Calculations on Y$_2$TaNbO$_8$ in C2, no. 5 (-1.2% (010) biaxial strain) with PBEsol yield a directional harmonic mean hole mass ⟨1/m$_h$*⟩⁻¹ of 1.808 m₀, a ΔE vs. the undeformed cell of 4.246 meV/atom and an average in-plane stress (tensile positive) of -4.486 GPa.

Calculations on GeSi2N4 in Pm (-2.4% biaxial strain in the (100) plane) with LDA (remark: doubtful) yield a directional harmonic mean hole mass ⟨1/m$_h$*⟩⁻¹ of 4.553 m₀ and a ΔE vs. the undeformed cell of 17.60 meV/atom.

Calculations on NaLiS2 in P63/mmc with LDA yield a directional harmonic mean hole mass ⟨1/m$_h$*⟩⁻¹ of 0.754 m₀.

With WC, we obtain for Pb₄SeSTe₂ in No. 10 (remark: doubtful) a directional harmonic mean hole mass ⟨1/m$_h$*⟩⁻¹ of 0.102 m₀.

With PBE, we obtain for GaAlO3 in R3c (-1.6% biaxial strain in the (0001) plane) a directional harmonic mean hole mass ⟨1/m$_h$*⟩⁻¹ of 1.450 m₀, a ΔE vs. the undeformed cell of 8.005 meV/atom and an average in-plane stress (tensile positive) of -8.348 GPa.

Calculations on BN in P63/mmc with r2SCAN (remark: doubtful) yield a directional harmonic mean hole mass ⟨1/m$_h$*⟩⁻¹ of 1.245 m₀.

With r2SCAN+rVV10, we obtain for SbSI in Pnma (+3% shear strain between [010] and [100]) a directional harmonic mean hole mass ⟨1/m$_h$*⟩⁻¹ of 0.491 m₀.

With LDA, we obtain for ordered AlP$_{0.75}$As$_{0.25}$ in I$\bar{4}$2m, no. 121 a directional harmonic mean hole mass ⟨1/m$_h$*⟩⁻¹ of 0.317 m₀, a G$_{Hill}$ of 47.71 GPa, a Young's modulus (Voigt–Reuss–Hill average) of 120.6 GPa, a single-crystal elastic constant C11 of 128.2 GPa and a single-crystal elastic constant C12 of 63.37 GPa.